DFT results

Within r2SCAN meta-GGA, CuAu6Al2 (Fmmm) is found to have a ρ_calc of 14.85 g/cc, an energy relative to competing phases of 1 meV/atom, a cohesive energy (E_coh) of 3.75 eV atom⁻¹ and a DOS at EF of 0.27 per eV per atom.
K3Na3(BO3)2 (R-3c) was studied in r2SCAN0, where its average volume per atom equals 14.5 Å³/atom.
Hf₂ZrN₂ (R3̄m) was studied in r2SCAN meta-GGA, where its average volume per atom equals 14.1 Å³/atom.
Within r2SCAN meta-GGA, Pb₇PdCr₈O₃₂ (P1) is found to have a ρ_calc of 5.77 g/cc, an energy relative to competing phases of 35 meV/atom and a cohesive energy (E_coh) of 4.65 eV atom⁻¹.